{"formula": "wurtzite AlN doped with 4.17% Cr on the cation sites", "case": "zero external stress, single Al46Cr2N48 SQS cell, lowest-lying free (unconstrained) switching path found, 48-f.u. cell", "xc": "HSE06 on r2SCAN+rVV10 geometries", "remark": "not checked against measurements", "switching barrier [meV per formula unit]": 92.0}
{"formula": "amorphous In-Ga-Zn oxide (In:Ga:Zn = 3:2:1)", "case": "H atom (neighbours In at 2.45 Å (which has 4 O); nearest O at 2.40 and 2.61 Å; H at 0.766 Å) at an O vacancy holding two H (charge +1; as H2; the missing O was bonded to 2 In, 1 Ga and 1 Zn; nearest metals Ga at 2.0 Å, Zn at 2.6 Å, In at 2.8 Å, In at 3.1 Å and In at 3.6 Å)", "xc": "LAK on r2SCAN geometries", "remark": "a learned potential made the glass; it may ionize in a larger cell; this form is never the stable one in HSE06", "net s spin on the atom (in its PAW sphere) [electrons]": 0.035}
{"formula": "β-Si3N4", "sg": "P63/m", "case": "vacancy of Si next to interstitial O, charge -3, spin 1/2, about Cs symmetry, nucleus: O with 1 N at 1.33 Å, part of the defect and with the most spin", "xc": "DD-PBE0 on HSE06 geometries", "isotropic ¹⁷O hyperfine coupling a [MHz]": -53.9, "axial ¹⁷O hyperfine coupling b (A∥ = a + 2b) [MHz]": -104, "quadrupole coupling eQVzz/h of ¹⁷O [MHz]": 15.8, "net spin on the atom (in its Voronoi cell) [electrons]": 0.606}
{"formula": "oxygen interstitial close to the amorphous HfO2/amorphous SiO2 interface", "case": "1.8 Å into the amorphous HfO2 from interface 2, bonded to 4 Hf at charge +2, bonded to 2 Hf + 1 Si at charge -2", "xc": "TASK", "remark": "one site in one model; includes a wider rearrangement of the stack; the defect moves or rebonds away from this site; not converged with the cell's size; its depth differs with its charge; the same calculation in HSE06 missed its lab check", "effective correlation energy U (charge -1) [eV]": 0.08}